Calculated properties

- O vacancy with added NH near the interface of SiO2 on Si0.75Ge0.25(001) strained to Si, 0.3 Å deep in Si0.75Ge0.25, measured from interface 1: HISS (remark: one site in one model; not checked against measurements) binding energy of NH at the defect relative to a free NH radical (positive if bound), same charge 0 before and after 6.25 eV, binding energy (bound if positive) w.r.t. the free NH radical, p-type limit with EF at the VBM of Si0.75Ge0.25 6.25 eV, binding energy (positive if bound) relative to a free NH radical, Fermi level at mid-gap of Si0.75Ge0.25 6.25 eV, binding energy of NH (positive for bound) referenced to the free NH radical, EF at the conduction-band minimum of Si0.75Ge0.25 6.25 eV
- regular As-As bond with added NH near the interface of Al2O3 on As-terminated GaAs(001), 1.0 Å deep in GaAs, interface 1, top As-terminated GaAs(001)/Al2O3 interface: DFT-r2SCAN (remark: one site in one model; a lower structure may be missing; the passivant doesn't stay bonded at the defect; the defect moves or rebonds away from this site; not checked against measurements) binding energy of NH at the defect relative to a free NH radical (positive if bound), same charge 0 before and after 3.61 eV
- Se vacancy with added NH near the interface of amorphous HfO2 on monolayer WSe2, interface 1, 1.6 Å deep in the monolayer WSe2: HSE06+D3(BJ) (remark: one site in one model; the passivant doesn't stay bonded at the defect; not checked against measurements) binding energy of NH at the defect relative to a free NH radical (positive if bound), same charge -2 before and after 6.08 eV, binding energy (positive if bound) relative to a free NH radical (Fermi level at the CBM of monolayer WSe2) 6.08 eV
- V_O–NH complex near the o-Hf0.5Zr0.5O2(100)/a-Al2O3 interface, distance from interface 1 into the amorphous Al2O3: 0.7 Å: HISS (remark: one site in one model; not checked against measurements) binding energy of NH at the defect relative to a free NH radical (positive if bound), same charge +1 before and after 3.52 eV, binding energy of NH at the defect relative to a free NH radical (positive if bound), same charge 0 before and after 6.43 eV, binding energy (positive if bound) relative to a free NH radical (Fermi level at the CBM of orthorhombic Hf0.5Zr0.5O2) 6.43 eV